DFT results

* ordered NiGe$_{0.25}$Si$_{0.75}$ in Pm, No. 6, +1% biaxial strain parallel to (001): GFN1-xTB (tight binding) (remark: doubtful: it relaxed to a cell whose proportions differ from the given one's by over 8%) E(ε) − E(0) 0.872 meV atom⁻¹, half-trace of the in-plane stress tensor (compression negative) 1.158 GPa
* B2 CoFe in Pm-3m, -3% biaxial strain in the (001) plane, other dimensions held: MACE-MPA-0 (machine-learned potential) E(ε) − E(0) 31.98 meV atom⁻¹, half-trace of the in-plane stress tensor (compression negative) -15.29 GPa
* Zr3TiO8 in C222, -2.25% biaxial strain in the (100) plane: rigid-ion Morse (force field) E(ε) − E(0) 10.07 meV atom⁻¹, half-trace of the in-plane stress tensor (compression negative) -5.364 GPa
* ordered Na$_{0.25}$Li$_{1.75}$O in P-43m, No. 215, +3% [110]/[001] shear strain: PET-OMat-S (machine-learned potential) E(ε) − E(0) 0.494 meV atom⁻¹, tangential stress 0.563 GPa
* TaBiBa$_{2}$O$_{6}$ in Pmm2, No. 25, +2% uniaxial strain parallel to [001]: DFT (PBE) E(ε) − E(0) 0.789 meV atom⁻¹, uniaxial normal stress (compression negative) 0.700 GPa
* SnPtLu in P-62m, No. 189, +3% biaxial strain parallel to (0001): DFT (PBE) (remark: doubtful) E(ε) − E(0) 11.49 meV atom⁻¹
* TbAl4 in Imma, -1% biaxial strain in the (001) plane: MACE-MPA-0 (machine-learned potential) E(ε) − E(0) 1.755 meV atom⁻¹, half-trace of the in-plane stress tensor (compression negative) -1.498 GPa
* MnGa4 in Im-3m, +2.4% biaxial strain in the (001) plane, other dimensions held: PET-OMat-S (machine-learned potential) E(ε) − E(0) 12.10 meV atom⁻¹, half-trace of the in-plane stress tensor (compression negative) 4.171 GPa